Computed values

At the B3LYP-D4/C-PCM with no outer waters level, [Ta(O2)(OH)5]2- in aqueous media (distorted pentagonal bipyramidal, singlet, ligand bound by 2 O; ligand, in any protonation state: peroxide) shows a highest harmonic frequency of 3832 1/cm.
At the B3LYP-D4/C-PCM with no outer waters level, [TeO(OH)5]⁻(aq) (six-coordinate octahedral, total spin 0) shows a highest harmonic frequency of 3751 1/cm.
According to B3LYP-D4/C-PCM with no outer waters, [MoOF4(OH)]⁻(aq) (six-coordinate octahedral, total spin 0) has a highest harmonic frequency of 3727 1/cm.
At the B3LYP-D4/C-PCM with no outer waters level, [NbF5(OH)]⁻(aq) (six-coordinate octahedral, total spin 0) shows a highest harmonic frequency of 3850 1/cm.
At the B3LYP-D4/C-PCM with no outer waters level, [Y(C4H4O6)(H2O)5]⁺(aq) (dodecahedral, singlet, ligand bound by 1 alcohol OH and 2 carboxyl O, protonated at alcohol O and coordinated alcohol O; ligand, in any protonation state: L-tartrate) shows a highest harmonic frequency of 3837 1/cm.
According to B3LYP-D4/C-PCM with no outer waters, [Sr(H3SiO4)(H2O)6]⁺(aq) (distorted dodecahedral, singlet, ligand bound by 1 O and 1 OH, protonated at O ×2 and coordinated O; ligand, in any protonation state: silicate) has a highest harmonic frequency of 3855 1/cm.
At the B3LYP-D4/C-PCM with no outer waters level, [Cu(CH3S)(H2O)4]⁺(aq) (square pyramidal, doublet, ligand bound by 1 thiol S; ligand, in any protonation state: methanethiolate) shows a highest harmonic frequency of 3839 1/cm.
At the B3LYP-D4/C-PCM with no outer waters level, [Ni(H2PO2)(H2O)5]⁺(aq) (octahedral, triplet, ligand bound by 1 O; ligand, in any protonation state: hypophosphite) shows a highest harmonic frequency of 3826 1/cm.
According to B3LYP-D4/C-PCM with no outer waters, aqueous [Zn(H3SiO4)2(H2O)3] (trigonal bipyramidal, singlet, ligand bound by 2 O, protonated at O ×6; ligand, in any protonation state: silicate) has a highest harmonic frequency of 3832 1/cm.
At the B3LYP-D4/C-PCM with no outer waters level, [TaO(H3SiO4)(OH)3(H2O)]⁻(aq) (distorted octahedral, singlet, ligand bound by 1 O, protonated at O ×3; ligand, in any protonation state: silicate) shows a highest harmonic frequency of 3833 1/cm.
According to B3LYP-D4/C-PCM with no outer waters, aqueous [Fe(C6H6O7)(H2O)4]⁺ (octahedral, sextet, ligand bound by 1 alcohol O and 1 carboxyl O, protonated at carboxyl O ×2; ligand, in any protonation state: citrate) has a highest harmonic frequency of 3816 1/cm.
At the B3LYP-D4/C-PCM with no outer waters level, aqueous [Ca(SO4)(H2O)5] (distorted pentagonal bipyramidal, singlet, ligand bound by 2 sulfuryl O; ligand, in any protonation state: sulfate) shows a highest harmonic frequency of 3850 1/cm.